InGa2As3 in Cm; PET-MAD-S 1.6 (machine-learned potential); atomic volume 25 A^3/atom
NaAgCl2 in R-3m; PET-OMat-S (machine-learned potential); VRH shear modulus G 8.47 GPa; aggregate Young's modulus Y (VRH) 23.33 GPa; elastic constant C11 46.57 GPa; elastic constant C12 26.75 GPa; elastic constant C13 24.51 GPa; elastic constant C33 42.63 GPa